DFT results

Formula	Case	Functional	Remark	Result
interstitial oxygen in amorphous indium gallium oxide (In:Ga = 1:1)	mean over 5 sites with 2 In + 2 Ga around the defect's anion	HSE06	a learned potential made the glass; not checked against measurements; it may sooner change its charge at some sites; a lower hop is often missed	lowest single-hop barrier (charge -2, the spare oxide ion moves on) 1.01 eV
V_O in a-In-Sn-O (In:Sn = 9:1)	site mean	HSE06	a learned potential made the glass; not checked against measurements	minimum one-hop energy barrier for vacancy migration, charge +2 0.59 eV
V_O in a-In-Y-O (In:Y = 5:1)	site mean	DD-PBE0	a learned potential made the glass; not checked against measurements	minimum one-hop energy barrier for vacancy migration, charge +2 0.67 eV
interstitial F in amorphous In-Ga oxide (In:Ga = 1:5)	mean over 7 sites with 1 In + 1 Ga around the defect's anion	HSE06	a learned potential made the glass; not checked against measurements; a lower hop is often missed; one hop doesn't show how mobile it is	lowest single-jump migration energy of F (charge -1) 0.83 eV
O vacancy in amorphous In2O3 (in cells of 150 atoms)	site mean	HSE06 (relaxed in HSE06)	a learned potential made the glass; not checked against measurements	minimum one-hop energy barrier for vacancy migration, charge +2 0.58 eV